Calculated properties

Q: What does r²SCAN give for Ar bound to the W vacancy in WC (tungsten carbide) (P-6m2) (Ar next to 6 C and 7 W, including the vacancy's formation, Ar taken from Ar gas, removed W referred to the pure element) (remark: not checked against measurements)?
A: The energy of solution ΔE_sol (ZPE not included) is 14.01 eV and the dissolution energy including zero-point vibrational energy is 14.06 eV.

Q: What does PBEsol give for the band of the rock of CH3 bonded to Si (the highest in wavenumber of 3 such; 3 modes per cell) at the reacting site before the step O-SiMe3* + [AlMe2(OiPr)]2 → O-Al2Me3(OiPr)2* + SiMe4 (earlier: SiMe3(NMe2) binds at O-H and loses NMe2 as HNMe2) on hydroxylated (101) face of α-cristobalite SiO2 with 4.9 OH nm⁻² present as single silanols (1.6 nm² cell) (remark: not checked against measurements)?
A: The IR intensity per cell with the field normal to the surface is 37 km/mol.

Q: What does r2SCAN+rVV10 + harmonic transition-state theory on rescaled r2SCAN geometries and vibrations give for interstitial chlorine diffusion in RuO2 (ruthenium dioxide) (P4_2/mnm) (at rest Cl takes a site of O and pushes that atom out, in the fastest direction, along [001]) (remark: not checked against measurements; run without spin, though r2SCAN would give the crystal moments; one saddle of the network is mostly a move of host atoms, with an assumed prefactor; an unconverged hop may be higher; most of the impurity would be trapped at vacancies, so a measured diffusivity would be lower; reaching this path from the most stable site may cost more)?
A: The log10 of the diffusion coefficient in m²/s at 100 °C is -18.6, the log10 of the diffusion coefficient in m²/s at 400 °C is -13.4, the log10 of the diffusion coefficient in m²/s at 800 °C is -11.0, the activation energy for diffusion from the Arrhenius slope at 400 °C is 0.86 eV and the common logarithm of the diffusion frequency factor D₀ in m²/s at 400 °C is -7.0.

Q: What does LC-ωPBE-D3(BJ)/SMD//B3LYP-D4 give for the aqueous cleavage of the B-N bond of B(NH2)2-NHB(NH2)2 (a cluster model of boron nitride) by water (3 further explicit waters, in pure water, an alternative to the lowest path found, associative path) (remark: this method missed its lab check)?
A: The free energy of activation ΔG_act (25 °C, max. rise from reactants or any prior minimum) is 99.1 kJ mol⁻¹.

Q: What does RPBE//rev-vdW-DF2 give for Ru(cyclo[CCHCHCHCHCH]) adsorbed on Ru/Si-terminated CsCl-type RuSi(110) precovered with 14.4 Si per nm² (0.97 nm² cell) (remark: the same calculation in rev-vdW-DF2 missed its lab check on clean surfaces; the surface itself rearranges)?
A: The formation energy relative to Ru(s), CH4(g) and H2(g) is 7.37 eV.

Q: What does PBE0-D3(BJ)/SMD//B3LYP-D4 give for HF attack on an In(OH)2(H2O)-AsH2 cluster representing InAs with In–As bond rupture in aqueous medium (1 further explicit water, etchant at 1 mol/L, a path on which the metal first binds the new group) (remark: this method missed its lab check; the change with temperature is unreliable; the metal has fewer neighbors than in many solids, so may react far more easily than its film; the metal may hold too few waters; ωB97M-V's barriers on metals are below measured ones)?
A: The log10 of the reaction rate per bond in 1/s from the Eyring equation at 80 °C with 1 M etchant is -0.9.

Q: What does HSE06 give for tantalum in an interstitial position in Zn7MgSe8 (F-43m) (an ordered alloy) (remark: a lower state may be missing; this method missed its lab check on levels)?
A: The spectral width of the emission at T = 300 K (e⁻ capture, initial q = +3) is 0.27 eV.

Task: estimate the r2SCAN on HSE06 geometries result for the boron–boron complex (B(C)–B(Si)) in 3C-silicon carbide (F-43m) (3C polytype, charge +1, spin 1/2, about Cs symmetry, nucleus: C with 4 Si at 1.88 to 1.90 Å, 3.09 Å from the atom with the most spin, mean of 2 alike) (remark: probably depends on the cell's size).
Answer: spin density integrated over the atom's Voronoi cell 0.065 electrons

Q: What does r²SCAN give for an O atom (bonded to 1 In and 2 Ga; to 2 In and 2 Ga without the defect; 2.34 Å from the defect) at interstitial H (charge +1; as a hydroxyl; nearest metals Ga at 2.4 Å, Ga at 2.5 Å, Ga at 2.9 Å, In at 3.0 Å and Ga at 3.1 Å) in amorphous In-Ga oxide (In:Ga = 1:5) (remark: such values missed their lab check; a learned potential made the glass; includes a lasting rearrangement of the glass)?
A: The ¹⁷O quadrupole coupling constant (C_Q) is 4.21 MHz and the quadrupole asymmetry parameter η is 0.44.

Q: What does r²SCAN give for an O atom (bonded to 4 Zn; 3.29 Å from the defect) at an O vacancy (charge 0; the missing O was bonded to 1 Ga and 3 Zn; nearest metals Zn at 1.7 Å, Zn at 1.7 Å, Zn at 1.9 Å, Ga at 2.1 Å and Ga at 3.3 Å) in amorphous 1:3:6 indium-gallium-zinc oxide (remark: such values missed their lab check; a learned potential made the glass)?
A: The ¹⁷O quadrupole coupling constant (C_Q) is 3.38 MHz and the quadrupole asymmetry parameter η is 0.64.

Q: What does r2SCAN+rVV10 give for an unsupported (100)-oriented slab of 6 cation layers from the P42/mnm body-centred tetragonal polymorph of AlN (indexed on a 5.3 × 5.3 × 3.1 Å cell, 2×1 cell, with 2 H2O taken up on each face per 33 Å² cell) (remark: not checked against measurements)?
A: The avg. bond length (cation layer no. 1 from the surface, top/bottom avg.) is 1.857 Å, the avg. bond length (cation layer no. 2 from the surface, top/bottom avg.) is 1.884 Å and the avg. bond length (cation layer no. 3 from the surface, top/bottom avg.) is 1.883 Å.

Task: estimate the RPBE on r2SCAN geometries result for K solute in MoSi2 (molybdenum disilicide) (I4/mmm) (rich limits set by the pure elements or spontaneous vacancies, ignoring other compounds) (remark: the same calculation in r2SCAN missed its lab check; may not be converged with the cell's size; this route is in doubt).
Answer: Q (V_Si mechanism, equilibrium, Mo-rich, from the most stable site) 1.73 eV and equilibrium E_a for Si-vacancy-assisted diffusion from the ground-state site, Si-rich 2.42 eV

Q: What does r2SCAN+rVV10 give for a 4-atom Pd nanocluster on W(110) with O occupying threefold hollows in a (2×1) superstructure at 50% of a monolayer (lowest form found, unreacted with the surface) (remark: this method missed its lab check; a larger cell may hold a lower, longer shape; rests on an intact structure that is metastable against reacting with the surface)?
A: The binding energy per atom relative to isolated adatoms (positive = bound) is -0.27 eV, the detachment energy of one atom to an isolated adatom is -1.49 eV, the mean adsorption energy per atom relative to free atoms (positive = exothermic) is 3.95 eV and the E_2 + E_2 − E_N (adsorbed clusters, N the total number of atoms) is -1.36 eV.

Task: estimate the r²SCAN result for an H atom (neighbours Ga at 1.70 Å (which has 4 O), In at 1.99 Å (5 O); nearest O at 2.50 and 2.50 Å) at an O vacancy holding one H (charge -1; as H on metal; the missing O was bonded to 3 In and 1 Ga; nearest metals Ga at 1.8 Å, In at 2.2 Å, In at 2.4 Å, In at 2.7 Å and Ga at 2.8 Å) in amorphous indium-gallium oxide (1:2 In:Ga) (remark: such values missed their lab check, which had only other elements; a learned potential made the glass; metals trap two of the electrons, and in HSE06 such forms are almost never as stable as charge +1; includes a lasting rearrangement of the glass).
Answer: ²H quadrupole coupling C_Q (eQV_zz/h) 0.068 MHz and quadrupole asymmetry parameter η 0.07

Task: estimate the PBE0-D3(BJ)//ωB97X-D3(BJ) result for the reactant complex of the gas-phase ligand exchange Hf(N(CH3)2)4 + Al(CH3)3 → Hf(N(CH3)2)3(CH3) + Al(N(CH3)2)(CH3)2 (singlet) (remark: not checked against measurements).
Answer: H_rel (298 K, separated reactants as zero) -114.5 kJ mol⁻¹

Task: estimate the HSE06 result for an O vacancy with one H 3.9 Å away (charge 0; as H on metal; the missing O was bonded to 2 Ga and 1 Zn; the metals nearest to the vacant site are Zn at 1.4 Å, Ga at 1.9 Å, Ga at 2.3 Å, Zn at 3.1 Å and Zn at 3.7 Å) in amorphous 1:3:2 indium-gallium-zinc oxide (remark: not checked against measurements; a learned potential made the glass).
Answer: E(q) − [E(q+1) + E(q−1)]/2 (positive means charge state q is never stable) 1.20 eV

Task: estimate the LDA + Kubo-Greenwood on PBEsol geometries result for a random distribution of Ga on the Mo sublattice of Mo (molybdenum) (Im-3m) (3.0 per 100 lattice sites, atoms at rest, averaged over directions).
Answer: ρ_res 19.2 micro-ohm cm and ρ_res/c (c = defect concentration) 6.4 μΩ cm per % of sites

Q: What does B3LYP-D4/C-PCM give for the second saddle point on the aqueous HF2⁻ cleavage path of the Ge-Ge bond of Ge(OH)2F-GeH3 (cluster model of germanium) (3 further explicit waters, etchant at 1 mol/L, associative path; at this point: Ge-F forms and 2 H transfers)?
A: The Ge–Ge(leaving group) distance is 2.433 Å, the modulus of the imaginary frequency ω_i is 66 cm⁻¹, the internuclear distance of the nascent Ge–F bond is 2.618 Å and the attack angle relative to the bond to the leaving group is 72 degrees.

Task: estimate the r2SCAN+rVV10 result for a surface Al atom (bonded to 6 Al, and to C of the adsorbate; 0.6 Å above the adsorbate-free surface's top heavy atom) beside reacted GaEt3 (split into C4H10Ga (on Al) and C2H5 (on Al)) on clean Al(111) surface (coverage 0.91 per nm²) (remark: other products may be lower).
Answer: length of the shortest aluminum–aluminum bond 2.84 Å, Al-Al bond length (max) 2.89 Å and length of the Al-C bond to the adsorbed species 2.02 Å

Q: What does DD-RSH-CAM give for a substitutional rhodium impurity at the tantalum site in ferroelectric lithium tantalate?
A: The distance between Rh and its nearest neighbor O in the +3 charge state is 1.86 Å, the Δr(Rh) from the lattice site, q = +3 is 0.19 Å, the distance between Rh and its nearest neighbor O in the +2 charge state is 1.86 Å, the Δr(Rh) from the lattice site, q = +2 is 0.20 Å, the distance between Rh and its nearest neighbor O in the +1 charge state is 1.93 Å and the Δr(Rh) from the lattice site, q = +1 is 0.14 Å.

Task: estimate the r2SCAN+rVV10 result for the band of the bend of CH bonded to two C and Ru (mixed with the C-C stretch of CH bonded to two C and Ru; the 4th highest in wavenumber of 6 such; 6 modes per cell) at the reacting site after the step Ru(EtCp)2 → C14H17Ru* + H* (Ru(EtCp)2 dissociates at a C-H bond of an ethyl's CH3) on Ir(111), with a quarter layer of O in fcc hollows (2×2) (1.0 nm² cell) (remark: the product may have lower forms).
Answer: contribution of the assigned motion to the band 59 %

Task: estimate the HSE06 on r2SCAN geometries result for lanthanum interstitial in amorphous Y2Si2O7 (charge +2, Fermi level at mid-gap, mean over cells' lowest sites) (remark: not checked against measurements; a learned potential made the glass; charge or spin leaves the guest in some cells).
Answer: formation energy with μ_La set to the energy of an isolated La atom -6.72 eV

Q: What does r²SCAN give for an O atom (bonded to 2 Ga and 1 Zn; to 2 Ga and 2 Zn without the defect; 3.59 Å from the defect) at an O vacancy holding two H (charge 0; as two H on metals; the missing O was bonded to 2 Ga and 2 Zn; nearest metals Zn at 1.7 Å, Ga at 2.0 Å, Ga at 2.2 Å, Zn at 2.4 Å and Zn at 3.5 Å) in amorphous gallium-zinc oxide (2:1 Ga:Zn) (remark: not checked against measurements; a learned potential made the glass; with the core hole its sign may differ)?
A: The ΔE_B(O 1s, initial state) with respect to the pristine-film O average is 0.18 eV and the initial-state contribution to the O 1s binding energy shift, referenced to the same atom with no defect present is -0.28 eV.

Task: estimate the HSE06 + one-dimensional multiphonon theory result for the aluminum–indium complex (Al(Ge)–In(Ge)) in germanium-I (net spin 0 μB at charge 0 and 1 μB at charge -1) (remark: the pair isn't bound at some charges; the carrier changes its orbital on the way; from an extrapolated curve; other routes probably dominate; such values missed their lab check badly, and real capture can be far faster).
Answer: direct nonradiative multiphonon electron capture cross section at T = 300 K, initial charge state 0 3.7e-19 cm², direct nonradiative multiphonon electron capture cross section at T = 150 K, initial charge state 0 1.2e-21 cm², direct nonradiative multiphonon electron capture cross section at T = 450 K, initial charge state 0 4.6e-18 cm², electron trapping coefficient at 300 K via direct multiphonon emission, trap charge state 0 prior to capture 9.2e-12 cm³/s and thermal activation energy of σ_n near 300 K, electron capture at q = 0 0.19 eV

Task: estimate the harmonic transition-state theory on r2SCAN+rVV10//rev-vdW-DF2 result for the reaction AlH3(N(CH3)3)* → AlH3* + N(CH3)3* on Al-terminated RuAl(100) precovered with 2.5 Me-amd per nm² (1.61 nm² cell, Me-amd: N,N'-dimethylacetamidinate) (remark: the same calculation in rev-vdW-DF2 missed its lab check on clean surfaces' barriers; only an estimate, as no saddle converged; may be too fast, as any rise to the separated fragments isn't counted).
Answer: 200 °C forward rate constant, log10(k/s⁻¹) 7.6, 300 °C forward rate constant, log10(k/s⁻¹) 8.7 and 400 °C forward rate constant, log10(k/s⁻¹) 9.4

Task: estimate the r2SCAN+rVV10 result for the ligand transfer O* + Hacac → O-H* + acac*, which hands acac to a top La atom (originally bonded to 6 O) on pristine (0001) facet of h-La2O3 (1.20 nm² cell).
Answer: transition-state Bader charge of the reacting La atom 2.11 e and transition-state Bader charge of the reacting H atom 0.66 e

Task: estimate the HSE06 ΔSCF on r2SCAN+rVV10 geometries result for a surface Zr atom (bonded to 6 O, and to N of the adsorbate; 1.3 Å below the adsorbate-free surface's top heavy atom) beside intact adsorbed BuNH2 on hydroxylated monoclinic ZrO2(-111) surface (4.5 bridging OH/nm²) (coverage 0.75 per nm²) (remark: its lab check passed, but had no case like this; its calibration, in a metal, may not carry over; a bond of the surface opens; less sure for a transition metal in a compound).
Answer: BE(Zr 3d5/2) relative to E_vac of the surface prior to adsorption (single-line experimental calibration) 186.34 eV

Task: estimate the optB86b-vdW result for monolayer SnSSe on monolayer HfSe2, Se-Sn-S from the bottom, in the stacking halfway between AbC AbC and AbC BcA (sites lettered from the bottom, anions in capitals, strained to a common lattice) (remark: not checked against measurements; sensitive to the choice of valence shells).
Answer: ΔE relative to AbC AbC stacking 22.78 meV per unit cell and interlayer gap Δz between the interfacial atomic planes 3.180 Å

Task: estimate the r2SCAN on HSE06 geometries result for the aluminum–magnesium complex (Al(In)–Mg(In)) in bixbyite indium oxide (Ia-3) (charge 0, spin 1/2, on the In site with 6 O at a mean 2.18 Å and the In site with 6 O at a mean 2.19 Å, about C1 symmetry, nucleus: Al with 6 O at 1.92 to 2.02 Å, part of the defect, 1.97 Å from the atom with the most spin) (remark: a lower, rearranged state exists; the isotropic part lacks core polarization).
Answer: a_iso(²⁷Al) -20.5 MHz and ²⁷Al anisotropic hyperfine constant b (A∥ = a + 2b) 0.62 MHz

Q: What does rev-vdW-DF2 give for atomic fluorine occupying a subsurface interstice of silicon/titanium-terminated Ti5Si3(0001) (2.1 F atoms/nm², most stable site 2.15 to 4.3 Å deep) (remark: this method missed its lab check on pure metals; reference state: not fully relaxed)?
A: The energy with respect to surface-adsorbed F is 1.18 eV.

Q: What does r²SCAN give for an O atom (bonded to 1 In, 1 Ga and 1 Zn; 1.77 Å from the defect) at interstitial H (charge +1; as a hydroxyl; nearest metals Ga at 2.5 Å, In at 2.7 Å, Zn at 2.8 Å, Ga at 3.1 Å and In at 3.1 Å) in amorphous 3:2:1 indium-gallium-zinc oxide (remark: not checked against measurements; a learned potential made the glass; includes a lasting rearrangement of the glass; without the cell's charged background, about 0.2 eV higher per unit of positive charge; with the core hole its sign may differ)?
A: The ΔE_B(O 1s, initial state) with respect to the pristine-film O average is 0.40 eV and the initial-state contribution to the O 1s binding energy shift, referenced to the same atom with no defect present is 0.51 eV.

Q: What does TASK on r2SCAN geometries give for orthorhombic MgZnO2 (Pmc2₁) doped with Sb at 3.12% of the Zn sites, i.e. 6.6×10²⁰ Sb per cm³ (ordered alloy, periodic array of neutral dopants, at the undoped r2SCAN lattice, site symmetry m, no spin-orbit coupling) (remark: not checked against measurements; another form is close in energy, and other methods may prefer it)?
A: The electron Fermi energy (E_F − E_c) from the unperturbed host band structure at the same carrier concentration is 0.687 eV and the DOS at the Fermi level in the rigid-band approximation (undoped host, same electron density) is 1.6e+21 per eV per cm³.